[SevenNet-0 (machine-learned potential)] BiCuSeO (P4/nmm): volume = 17.7 Å³/atom
[PBE+D3(BJ)] rhombohedral InSbTe3 (R3m): volume = 30.5 Å³/atom
[DFT (PBEsol)] triclinic Te4TiGeO12 (P-1): volume = 15.4 Å³/atom
[rigid-ion Morse (force field)] monoclinic GeTi2O6 (C2) (remark: doubtful): volume = 18.5 Å³/atom